Within r²SCAN+U, triclinic lithium titanium oxide LiTi₈O₁₆ (space group P1) is found to have an E_f of -3.22 eV per atom. Within r²SCAN, monoclinic La₈RhAg₂ intermetallic (space group C2/m) is found to have an E_f of -0.24 eV per atom. orthorhombic titanium tantalum boride TiTaB (space group Cmcm) was studied in r²SCAN, where its E_f equals -0.55 eV per atom. orthorhombic La₅RuZn₂ intermetallic (space group Pbam) was studied in r²SCAN, where its E_f equals -0.28 eV per atom. Within r²SCAN, orthorhombic CoPt₃Cu₂ intermetallic (space group Cmmm) is found to have an E_f of -0.16 eV per atom. monoclinic Ba₃Mg₂Zn₄ intermetallic (space group C2/m) was studied in r²SCAN, where its E_f equals -0.13 eV per atom. Within r²SCAN, monoclinic InTi₅Se₂S₆ (space group C2/m) is found to have an E_f of -1.45 eV per atom. Within r²SCAN, orthorhombic bismuth plutonium oxide Bi₂PuO₆ (space group Immm) is found to have an E_f of -1.88 eV per atom. BaAu2In (space group P63/mmc) was studied in r²SCAN, where its E_f equals -0.64 eV per atom. MnSc3N4 (space group Cmmm) was studied in r²SCAN, where its E_f equals -1.71 eV per atom. hexagonal scandium manganese phosphide ScMnP (space group P6̄2m) was studied in r²SCAN, where its E_f equals -1.10 eV per atom. NaCeCdCl6 (space group P-31c) was studied in r²SCAN+U, where its E_f equals -2.09 eV per atom. C16H15BrCl3NO2 (space group P-1) was studied in r²SCAN+rVV10, where its E_f equals -0.16 eV per atom. Within r²SCAN, Pt4CuZn3 (space group I4/mmm) is found to have an E_f of -0.53 eV per atom. Within r²SCAN, La2PdAu3 (space group Pmm2) is found to have an E_f of -0.87 eV per atom. YZrFe4 (space group F-43m) was studied in r²SCAN, where its E_f equals -0.08 eV per atom.